{"compound": "AsGa", "system": "migration of the manganese interstitial, charge state +1, unpaired electrons: 4", "method": "r2SCAN meta-GGA", "migration barrier (in all three dimensions) [eV]": 0.32}
{"compound": "CuInO₈W₂", "space_group": "C2/c", "system": "v_O, site 8f at 0.13 0.32 0.1", "method": "r2SCAN with HSE06 band edges", "remark": "further charges may be stable", "zero phonon line (electron capture at charge +2) [eV]": 1.09, "relaxation energy (electron capture at charge +2) [eV]": 0.62, "mean phonon energy (electron capture at charge +2) [meV]": 37, "classical barrier to nonradiative capture (electron capture at charge +2) [eV]": 0.09, "emission peak if radiative (electron capture at charge +2) [eV]": 0.47, "emission width at 300 K (electron capture at charge +2) [eV]": 0.45}
{"compound": "TbPt2Si", "space_group": "Pnma", "system": "(010) surface, ending in half a plane of Pt over TbSi", "method": "r2SCAN meta-GGA", "work function [eV]": 3.9}
{"compound": "Cu₂HgS₂SiTe₂", "space_group": "C2", "system": "Fe_Cu", "method": "r2SCAN with HSE06 band edges", "unpaired electrons (charge +1)": 4, "unpaired electrons (charge 0)": 3}
{"compound": "RbS₂Y", "space_group": "R3̄m", "system": "Rb_Y", "method": "HSE06 hybrid DFT", "remark": "further charges may be stable", "transition level above valence band (-1/-2) [eV]": 0.64, "transition level below conduction band (-1/-2) [eV]": 2.63}
{"compound": "PbS", "space_group": "Pnma", "system": "(011) slab, S-terminated, with Pb beneath", "method": "r2SCAN+rVV10", "calculated gap at face [eV]": 1.12}
{"compound": "wurtz-stannite Ag₂CdGeS₄", "system": "Cr_Ge", "method": "HSE06 hybrid DFT", "transition level above valence band (0/-1) [eV]": 1.13, "transition level below conduction band (0/-1) [eV]": 0.63}
{"compound": "calcite-type BO₃Sc", "system": "v_O", "method": "r2SCAN with HSE06 band edges", "transition level above valence band (-1/-2) [eV]": 5.93, "transition level below conduction band (-1/-2) [eV]": 0.36}
{"compound": "double perovskite Ba₂MoO₆Zn", "system": "Co_Zn", "method": "r2SCAN with HSE06 band edges", "remark": "further charges may be stable", "emission width at 300 K (electron capture at charge +2) [eV]": 0.59}
{"compound": "Cl₇KMo₂O₂", "space_group": "C2/c", "system": "(110) slab, terminated by O (out of OCl), with Cl (out of OCl) and Mo beneath, from the bulk band edges", "method": "r2SCAN+U+rVV10", "ionization potential [eV]": 7.5}
{"compound": "LiPrO2", "space_group": "P21/c", "system": "(001) surface, ending in O over LiPrO, from the bulk band edges", "method": "r2SCAN meta-GGA", "remark": "4f levels left out", "electron affinity [eV]": 1.7}
{"compound": "AcCl₃", "space_group": "P6₃/m", "system": "Mg_Ac, in the growth that favours it most", "method": "r2SCAN+rVV10 with HSE06 band edges", "formation energy with Fermi level at valence band top (charge +3) [eV]": 1.19, "formation energy with Fermi level at valence band top (charge +1) [eV]": 1.76, "formation energy with Fermi level at valence band top (charge 0) [eV]": 2.46, "formation energy with Fermi level at valence band top (charge -1) [eV]": 4.35}
{"compound": "K3GeO3(NH2)", "space_group": "P-1", "system": "(001) surface, ending in K over K and O", "method": "r2SCAN meta-GGA", "outer atoms move out from slab middle (K) [Å]": -0.25}
{"compound": "SrMg2Sb2", "space_group": "P-3m1", "system": "Mg vacancy, in the growth that favours it most", "method": "r2SCAN+rVV10 with HSE06 band edges", "formation energy with Fermi level at valence band top (charge 0) [eV]": 2.43, "formation energy with Fermi level at valence band top (charge -1) [eV]": 2.46, "formation energy with Fermi level at valence band top (charge -2) [eV]": 2.60}
{"compound": "N₂ScTi", "space_group": "R3̄m", "method": "r2SCAN meta-GGA", "volume [Å³ per atom]": 10}
{"compound": "rhombohedral BiI₃", "space_group": "R3̄", "system": "La_Bi", "method": "r2SCAN+rVV10 with HSE06 band edges", "remark": "further charges may be stable", "transition level above valence band (0/-2) [eV]": 2.83, "transition level below conduction band (0/-2) [eV]": 0.25}
{"compound": "SeTeZn₂", "space_group": "I4̄2d", "system": "Te_Se, in the growth that favours it most", "method": "r2SCAN+rVV10 with HSE06 band edges", "formation energy with Fermi level at valence band top (charge 0) [eV]": 0.08}
{"compound": "N₂O₃Ti₃", "space_group": "Cm", "system": "v_O, site 2a at 0.91 0 0.56", "method": "HSE06 hybrid DFT", "remark": "further charges may be stable", "transition level above valence band (+2/+1) [eV]": 2.43, "transition level below conduction band (+2/+1) [eV]": 0.55}
{"compound": "HfSiO4", "space_group": "I41/amd", "system": "P on Si's site next to a vacancy of Si", "method": "HSE06 hybrid DFT", "remark": "P_Si–v_Si(-5) has rearranged away from the named sites; P_Si–v_Si(-5) may not be converged; P_Si–v_Si can rearrange into a lower defect; some electrons of P_Si(-5) may be the host's own; P_Si(-5) may not be converged; v_Si(-4) may not be converged; v_Si can rearrange into a lower defect", "binding energy (positive if they attract) (Fermi level at the conduction band's bottom) [eV]": -2.90}
{"compound": "Bi₂DyIO₄", "space_group": "P4/mmm", "system": "v_Dy", "method": "r2SCAN with HSE06 band edges", "emission width at 300 K (electron capture at charge -2) [eV]": 0.55}
{"compound": "Ta2VF12", "space_group": "P-1", "system": "(010) surface, ending in half a plane of F over Ta, half a plane of F and V, from the bulk band edges", "method": "r2SCAN+U+rVV10", "electron affinity [eV]": 4.1}
{"compound": "BiCr₄O₁₄Rb", "space_group": "P2₁/c", "system": "Hᵢ, in equilibrium with the phases into which the crystal would decompose", "method": "r2SCAN with HSE06 band edges", "formation energy with Fermi level in mid gap [eV]": 0.43}
{"compound": "CdTe₂Zn", "space_group": "P3m1", "system": "(112̄0) slab, CdTe2Zn-terminated, with CdTe2Zn beneath, from the bulk band edges", "method": "HSE06 hybrid DFT", "ionization potential [eV]": 5.5}
{"compound": "S₄Sc₂Zn thiospinel", "system": "v_Sc, in the growth that favours it most", "method": "r2SCAN with HSE06 band edges", "remark": "further charges may be stable", "formation energy with Fermi level at valence band top (charge +3) [eV]": 1.79, "formation energy with Fermi level at valence band top (charge +2) [eV]": 2.06, "formation energy with Fermi level at valence band top (charge +1) [eV]": 2.21, "formation energy with Fermi level at valence band top (charge -1) [eV]": 4.20, "formation energy with Fermi level at valence band top (charge -3) [eV]": 6.14}